## trigonal RaPbTeO6(11-20) (P312), 8.3 Å film
HSE06 results
electron affinity: 4.8 eV

## tetragonal Fe7Ni (I4/mmm)
PBEsol results
electronic density of states near the Fermi level (within about 0.4 eV): 1.079 states/eV per atom
spin polarisation of the electronic states near the Fermi level: -5.81 %
maximum local spin moment: 2.465 μ_B

## rhombohedral BeZn3S2Se2(11-20) (R3m), 9.5 Å film
HSE03 results
calculated band-gap energy: 3.2 eV

## Cu2NiSiO5 (C2/m)
PBEsol results
remark: doubtful: a reported test of magnetic order or of stability may not show what is said of it
net magnetization: 0.2 μB per atom

## rhombohedral Sc6ReO12 (R-3)
HSE06 results
calculated band-gap energy: 1.6 eV

## orthorhombic Zr4Zn2ON (Amm2)
optPBE-vdW results
mean atomic volume: 16 Å³/atom

## monoclinic InGa2As2Sb(010) (Cm), 6.3 Å film
PET-OMat-S (machine-learned potential) results
E_surf: 0.5 J/m^2

## cubic Al5S8(001) (F-43m), 14.7 Å film
HSE06 results
electronic density of states near the Fermi level (within about 0.2 eV): 0.252 states/eV per atom

## monoclinic B4P2AsSb (Cm)
HSE06 results
min. internuclear distance: 1.928 Å

## tetragonal IrPd2Zn5 (I4/mmm)
BLYP results
electronic density of states near the Fermi level (within about 0.2 eV): 0.264 states/eV per atom

## orthorhombic ZrPdGe (Cmc2_1)
PBEsol results
electronic density of states near the Fermi level (within about 0.4 eV): 0.296 states/eV per atom

## monoclinic Hf2VPd2Ni2As4 (Pm), In on the Pd site (10-fold site), 1 in 6
PBEsol results
substitutional energy: 2.5 eV